DFT results

crystal  space group  case  method  remark  result
c-BAs  -  As-site Sn (SnAs), charge -1, no free-carrier scattering  r2SCAN + T-matrix and Boltzmann transport  this method missed its lab check on dopants that give free carriers  κph (T = 300 K, n_def = 1 × 10¹⁷ cm⁻³) 1430 W m-1 K-1; phonon thermal conductivity at room temperature and a defect density of 1 × 10¹⁸ cm⁻³ 1260 W m-1 K-1; lattice thermal conductivity κl (300 K, 1e19 defects/cm³) 655 W m-1 K-1; κph (T = 300 K, N_def = 1 × 10²⁰ cm⁻³) 193 W m-1 K-1; κL at room temperature with 1 × 10²¹ defects/cm³ 72.8 W m-1 K-1
bare Ru(0001)  -  reaction [C2H5O]* + RuCp2 → C5H5* + [C2H5O]Ru(C5H5) (RuCp2 = bis(cyclopentadienyl)ruthenium) at a full inhibitor layer of ethanol (bound by EtOH → C2H5O* + ½ H2; 5.7 per nm²), less one molecule per cell,, 1.57 nm² cell, gas at 10 Pa  transition-state theory on rev-vdW-DF2//r2SCAN+rVV10  not checked against measurements; a lower path may exist; an inhibitor lifts off the surface, over an unknown barrier; from a constrained structure, not a true saddle; with estimated vibrations  common logarithm of the forward reaction rate coefficient (per second, from the adsorbed state) at 250 °C -6.2
H/Si(110)  -  reaction GaCl3(g) + H* → GaCl2* + HCl(g) (exchange with a surface group; the two bonds swap partners) at a surface Si atom, 1.25 nm² cell  ωB97M-V//r2SCAN+rVV10 with a CCSD(T) cluster correction  not checked against measurements; other bonds change too  reaction energy ΔE, separated reactants → separated products 0.23 eV; energy change from separated reactants to products still adsorbed on the surface 0.03 eV; desorption energy of the gaseous product 0.20 eV
near-interface C_Si in SiO2/4H-SiC (polar faces)  -  3.2 Å into the 4H-SiC from interface 1, the Si face, (0001), of 4H-SiC against SiO2, at a site bonded to 4 C  HSE  one site in one model; one charge is only metastable; this method missed its lab check; includes rebonding  E_vert(+1 → 0) − EV in 4H-SiC 1.09 eV; ionic relaxation energy in charge state 0 after a vertical transition from charge state +1 1.43 eV; ΔQ (+1/0) 4.6 amu^½ Å
fluorinated (-111) surface of monoclinic HfO2 with 18.3 F atoms per nm²  -  reaction Hf(CH3COO)2* + F* + CH3COOH(g) → Hf(CH3COO)3* + HF(g) at a top Hf atom (originally bonded to already come out onto the surface, 6.3 Å from its site, and has 6 F), in a rebuilt form of the surface, 1.31 nm² cell  r2SCAN+rVV10  not checked against measurements; crowded by its periodic images; includes a rearrangement of the surface; the surface has many rebuilt forms, and lower ones may exist; the surface is metastable, as it has a lower form  energy change on ligand uptake -0.57 eV
amorphous SiO2 of ordinary density, built by bond switching  -  reaction Si-O + H2O → Si-OH + H-O of one molecule with one Si-O bond, at one 1.62 Å bond picked as typical, with the attacked Si bonded to 4 O, and the leaving O to 2 Si at an angle of 157° to the bond  r2SCAN on r2SCAN+rVV10 geometries  barely checked against measurements; the glass is a bond-switching model; probably about 0.2 eV too low, to judge by coupled cluster on molecules  transition-state energy relative to the gas-phase molecule and pristine glass 1.79 eV; reaction barrier measured from the molecule's most stable state beside the bond 2.00 eV
adsorbate-free amorphous InGaZnO4  -  etch step *GaF2 + HF(g) → *GaF2-F + H (on 1 O) (HF splitting its H-F bond; once the site has reacted with 2 HF), 1.16 nm² cell  r2SCAN+rVV10  not checked against measurements; a lower path may exist; a surface atom is also pulled from its site; one patch of a glass that a learned potential made  reaction barrier with respect to the adsorbed reactant 0.52 eV; energy of the TS referenced to the separated reactants -0.04 eV
aqueous reaction with reactants HF and GeH2(OH)(SiH3) and products GeH2F(OH) and SiH4  -  undissociated molecules at 1 mol/L in pure water, no explicit solvent  r2SCAN-D4/SMD//B3LYP-D4  checked against only a few measurements; the continuum hydrates HF too weakly  Gibbs free energy of reaction at 25 °C -65.3 kJ/mol
rutile TiO2  P42/mnm  Mg on Ti's site, charge -2  r²SCAN  such values missed their lab check, which had only other elements  Ti 2p ΔBE (initial state, defective minus perfect crystal, 2-atom average at 2.9 Å from the defect center) -0.21 eV; Ti 2p ΔBE (initial state, defective minus perfect crystal, 3-atom average at 3.5 Å from the defect center) -0.12 eV
surface reaction Mo(NH3)(PF3)(ads) → Mo(PF3)(ads) + NH3(ads) on Mo/N-terminated β-Mo2N(001)  -  -  harmonic transition-state theory on rev-vdW-DF2  this method missed its lab check on barriers  base-10 logarithm of the forward reaction rate constant in s⁻¹ at 200 °C 8.4; base-10 logarithm of the forward reaction rate constant in s⁻¹ at 300 °C 9.1; base-10 logarithm of the forward reaction rate constant in s⁻¹ at 400 °C 9.6
gas-phase dissociative ionization e⁻ + i-C3F7OCH3 → CH3OCFCF3⁺ + CF3 + 2 e⁻  -  parent molecule: heptafluoroisopropyl methyl ether  r2SCAN-D4//ωB97X-D3(BJ)  -  reaction threshold energy from thermochemistry at 0 K 10.97 eV
dissociation of gaseous MoH into Mo and H atoms  -  -  ωB97M-V//ωB97X-D3(BJ)  not checked against measurements  dissociation energy at 0 K 2.36 eV
reaction MoCp(CO)2(NO)(g) + 1/6 (CH3)3CNH2(g) → Mo(s) + 1/6 CH3C(CH2)CH3(g) + 11/8 CH2CHCCH(g) + 3/2 CO2(g) + 7/12 N2(g)  -  -  RPBE//rev-vdW-DF2  this method missed its lab check, putting depositions too far uphill  ΔE_rxn (electronic) 1.32 eV; ΔrG at 200 °C, pi = 1 bar for every gas -0.69 eV; ΔrG at 300 °C, pi = 1 bar for every gas -1.08 eV; ΔrG at 400 °C, pi = 1 bar for every gas -1.47 eV
clean (111) facet of Cu  -  reaction Hf(NMe2)4 → C8H23HfN4* + H* (by C-H scission; Hf(NMe2)4 = tetrakis(dimethylamido)hafnium) at a full inhibitor layer of butyl(dimethylamino)dimethylsilane (bound by SiMe2(nBu)(NMe2) → SiC8H20N* + ½ H2; 1.3 per nm²), less one molecule per cell,, 1.48 nm² cell, gas at 10 Pa  transition-state theory on rev-vdW-DF2//r2SCAN+rVV10  not checked against measurements; no path to this product was searched; with estimated vibrations  lg(k_rev/s⁻¹), T = 250 °C 9.6
isolated neutral Ca–Br diatomic system  -  lowest electronic state found, relative to the separate atoms  scalar-relativistic Hartree-Fock  not checked against measurements  interaction energy ΔE_int at 2 Å 0.593 eV; interaction energy ΔE_int at 2.2 Å -1.858 eV
the reaction Rh(CO)4* → Rh(CO)3* + CO* on Rh(111) precovered with 4.0 CO per nm²  -  1.01 nm² cell  rev-vdW-DF2  -  transition-state Rh–O bond length for the bond being broken 3.02 Å; absolute value of the transition-state imaginary frequency, frozen slab 69 cm⁻¹; q_ads(TS), net Bader charge -0.33 e; ΔE_ZPE‡ for the forward reaction -0.02 eV
amorphous indium-gallium oxide (1:1 In:Ga)  -  Ga atom (neighbours O at 1.84, 1.84 and 1.89 Å; H at 1.66 Å; nearest metal Ga at 3.12 Å; 1.66 Å from the defect) at an O vacancy holding one H (charge -1; as H on metal; the missing O was bonded to 1 In and 2 Ga; nearest metals Ga at 1.9 Å, Ga at 2.1 Å, In at 2.2 Å, In at 3.5 Å and Ga at 3.7 Å)  LAK on r2SCAN geometries  such values missed their lab check; a learned potential made the glass; metals trap two of the electrons, and in HSE06 such forms are almost never as stable as charge +1  ⁷¹Ga C_Q -13.7 MHz; EFG asymmetry parameter η 0.49
hexagonal YMgAg  #189  r2SCAN structure  PBEsol + Boltzmann transport with a constant mean free path  the same calculation in r2SCAN missed its lab check; so anisotropic that a polycrystal's value can lie far from the mean  apparent carrier density 1/(e·abs(⟨RH⟩)) at 295 K 1.27 ×10²² cm⁻³; μ_Hall/ℓ (T = 295 K, MFP ℓ in nm) 3.07 cm²/(V s)
hexagonal Co  #194  decohesion at a (0001) layer of scandium atoms substituting for cobalt, 4.78 Sc per nm² or 1 per 4 primitive cells of the plane, neutral cell, cut between atomic planes 1.98 Å apart  GGA-PBEsol  -  maximum local magnetic moment at a rigid opening of 2.2 Å 1.81 μ_B; max. atomic magnetic moment (rigid cleavage, fully separated) 1.80 μ_B
wurtzite-type Al0.83Sc0.17N with gallium substituted on 8.33% of the cation sites  -  stress-free, one quasi-random Al36Sc8Ga4N48 cell, uniform polarization reversal through the layered hexagonal structure  GGA-PBEsol  -  spontaneous polarisation along c, taken as half the switched charge 123.3 μC/cm²
monoclinic Ru4Al13  #12  -  RPBE//rev-vdW-DF2  -  harmonic formation enthalpy at 298 K -0.502 eV per atom
L12 NbZn3  -  -  RPBE + Boltzmann transport  the same calculation in r2SCAN missed its lab check  carrier mean free path of the electrons at 295 K, as the ρλ product over the electron-phonon resistivity 12.4 nm; current-weighted average mean free path of electrons at 295 K 13.2 nm
oxidative attack by aqueous peroxyacetic acid on the Ge–H bond of the Ge model cluster GeH(GeH3)2-H  -  3 further explicit waters, etchant at 1 mol/L, one-step oxidation  ωB97M-V/SMD//B3LYP-D4  this method missed its lab check  free energy of the pre-reaction complex with respect to the isolated reactants at 25 °C 19.5 kJ/mol; product-complex free energy at 25 °C, referenced to the free reactants -339.3 kJ/mol
an O vacancy with added 2 F near the interface of amorphous HfO2 on amorphous InGa3Zn2O8  -  1.4 Å into the amorphous InGa3Zn2O8 from interface 1  HSE  one site in one model; includes a wider rearrangement of the stack; a lower structure may be missing; not checked against measurements  E_bind (>0 if bound) with respect to 2 separate F_i at 5.4 Å inside a-InGa3Zn2O8, EF at the a-InGa3Zn2O8 valence-band maximum -5.55 eV; EB (bound if positive) relative to 2 separate interstitial F atoms at 5.4 Å in a-InGa3Zn2O8, for EF = E_midgap(a-InGa3Zn2O8) 0.17 eV; dissociation energy into 2 separate interstitial F atoms 5.4 Å into amorphous InGa3Zn2O8 (positive if bound), Fermi level at the conduction band minimum of amorphous InGa3Zn2O8 1.25 eV